Simulation summary

gas-phase ligand exchange Ni(acac)2 + AlH(CH3)2 → NiH(acac) + Al(acac)(CH3)2, acac: acetylacetonate | PBE0-D3(BJ)//ωB97X-D3(BJ) (remark: not checked against measurements; a ground state's spin is unsure) | reaction enthalpy at 298 K -86.9 kJ/mol
fluorinated m-HfO2(001) with 7.6 bridging F/nm², surface Hf atom (bonded to 4 O and 2 F, and to F of the adsorbate; 0.8 Å below the adsorbate-free surface's top heavy atom) beside reacted NF3 (split into NO (with O from the slab, with no bond to the surface) and 3 × F (on Hf)), areal coverage of 0.95 per square nanometer | r2SCAN+rVV10 (remark: one of several forms of this termination; the surface is metastable, as it has a lower form; other products may be lower) | shortest bond length Hf-O 1.94 Å | longest bond length Hf-O 2.52 Å | shortest bond length Hf-F 2.09 Å | longest bond length Hf-F 2.22 Å | bond length Hf-F (to the adsorbate) 1.90 Å
4H-SiC in P63mc, Y on Si's site, on the quasi-cubic site of Si, net spin 0 μB at charge +1 and 1 μB at charge 0 | r²SCAN (remark: the spin is unsure; may be a broken-symmetry spin state; one charge would lose its carrier to a band; such barriers missed their lab check, and real ones can be far lower) | classical capture barrier from the configuration-coordinate curves (hole capture at charge 0) 0.10 eV | Marcus capture barrier (hole capture at charge 0) 0.08 eV
the reaction CH3CH2I* → CH3CHI* + H* on Ru(0001) precovered with 0.6 cymene per nm², 1.59 nm² cell, cymene: p-cymene | harmonic transition-state theory on optB88-vdW//rev-vdW-DF2 (remark: the same calculation in rev-vdW-DF2 missed its lab check on clean surfaces' barriers; only an estimate, as no saddle converged; further bonds break past the saddle) | log10 of the forward rate constant in s⁻¹ (200 °C) -1.5 | log10 of the forward rate constant in s⁻¹ (300 °C) 1.1 | log10 of the forward rate constant in s⁻¹ (400 °C) 2.9
the reactant complex of the gas-phase protolysis InCl3 + HN(CH3)2 → In(N(CH3)2)Cl2 + HCl, singlet | ωB97X-D3(BJ) | H-Cl distance (bond that the reaction forms) 3.53 Å | H-Cl Mayer bond order (bond that the reaction forms) 0.00
GaP (F-43m) with Mg replacing 3.12% of the Ga atoms (7.7×10²⁰ cm⁻³), periodic charge-neutral doping, pristine r2SCAN lattice constants, SOC not included | r²SCAN (remark: not checked against measurements) | calculated band gap of the undoped host 1.850 eV
IrF5(ads) → IrF4(ads) + F(ads) on the Ir(100) surface | rev-vdW-DF2 (remark: this method puts whole depositions too far uphill) | reaction energy (each species adsorbed separately) -0.40 eV
cubic GaAs, vacancy–Se complex (V_Ga–Se_As), most favourable atomic arrangement for each defect charge | r²SCAN (remark: the spin is unsure) | relaxation volume (charge 0) -11.0 Å³ | slope of the formation energy with tensile biaxial strain in the (001) plane (charge 0) 57 meV/% | slope of the formation energy with tensile strain under uniaxial stress along [110] (charge 0, minimum over orientations) 3 meV/% | slope of the formation energy with tensile strain under uniaxial stress along [110] (charge 0, maximum over orientations) 53 meV/%
low-density amorphous structure of InGaZnO4 at 5.53 grams per cubic centimetre, O vacancy holding one H (charge 0; as H on metal; the missing O was bonded to 2 In and 1 Ga; nearest metals In at 1.7 Å, In at 2.1 Å, Ga at 2.9 Å, Zn at 3.0 Å and Ga at 3.1 Å) | HSE06 on r2SCAN geometries (remark: not checked against measurements; a learned potential made the glass; it may ionize in a larger cell; this form is never the stable one in HSE06) | standard deviation of the whole ESR pattern from In, Ga and H hyperfine splittings 481.0 mT | standard deviation of the whole ESR pattern from In, Ga and H hyperfine splittings (without the nucleus that adds most) 10.1 mT | participation ratio of the spin (as a share of a cell of about 170 atoms) 0.032
ZrSiO4 in I41/amd, La on Zr's site next to a vacancy of O, charge -2, spin 1/2, about Cs symmetry, nucleus: O with 1 Si at 1.61 Å, 1 Zr at 2.08 Å and 1 La at 2.60 Å, 4.67 Å from the atom with the most spin | r2SCAN on HSE06 geometries | quadrupole coupling eQVzz/h of ¹⁷O -3.21 MHz | net spin on the atom (in its Voronoi cell) 0.005 electrons
non-crystalline In–Ga–Zn oxide with [In]:[Ga]:[Zn] = 2:1:1, O atom (bonded to 3 In and 1 Ga; 2.62 Å from the defect) at an O vacancy (charge 0; the missing O was bonded to 1 In, 2 Ga and 1 Zn; nearest metals Ga at 1.6 Å, Ga at 1.6 Å, In at 2.2 Å, Zn at 2.4 Å and In at 3.7 Å) | r²SCAN (remark: such values missed their lab check; a learned potential made the glass; the sign means little, as η is near 1) | quadrupole coupling C_Q of ¹⁷O -2.30 MHz | field-gradient asymmetry η 0.94
non-crystalline GeSe2, reaction Se-Se + HBr → Se-Br + H-Se of one molecule with one Se-Se bond, at one 2.36 Å bond picked as typical, with the attacked Se bonded to 1 Ge and 1 Se, and the leaving Se to 1 Se and 1 Ge at an angle of 101° to the bond | rev-vdW-DF2 on r2SCAN+rVV10 geometries (remark: the same calculation in r2SCAN+rVV10 missed its lab check on reaction energies; a learned potential made the glass) | reaction energy (from the free gas and the empty glass, negative if favourable) 0.23 eV
GeTe in R3m, polar rhombohedral structure, in compression along [10-10], other stresses relaxed | r²SCAN (remark: not checked against measurements; the functionals may not fail in the same way; in r2SCAN an instability sets in before the peak) | ideal compressive strength (first peak of the true stress) 8.82 GPa | engineering compressive strain at the peak stress 21.7 % | ratio of the ideal strength to the Young's modulus 0.136
α-cristobalite SiO2(101) with 4.9 NH2 per nm², band of the N-H stretch of weakly hydrogen-bonded NH2 bonded to Hf and Si (the lower in wavenumber of 2 such; one mode per cell) at the reacting site after the step N-H* + Hf(NEtMe)4 → N-Hf(NEtMe)3* + HNEtMe, 1.6 nm² cell | r2SCAN+rVV10 (remark: not checked against measurements; one of several forms of this termination; the product may have lower forms) | infrared intensity (per cell, field normal to the surface) 2.9 km/mol
cubic diamond (C), vacancy–Be complex (V_C–Be_C), charge q = -2, electron spin 1, symmetry ≈ C_3v | r2SCAN on HSE06 geometries | net spin on all the Be atoms -0.02 electrons | net spin on all the C atoms 2.02 electrons
amorphous In-Ga-Zn oxide (In:Ga:Zn = 1:4:1), Ga atom (bonded to 4 O; 3.98 Å from the defect) at an O vacancy (charge 0; the missing O was bonded to 1 In and 2 Ga; nearest metals Ga at 1.8 Å, In at 1.8 Å, Ga at 2.6 Å, Ga at 3.3 Å and Ga at 3.3 Å) | HSE06 on r2SCAN geometries (remark: such values missed their lab check; a learned potential made the glass) | quadrupole coupling C_Q of ⁷¹Ga 19.7 MHz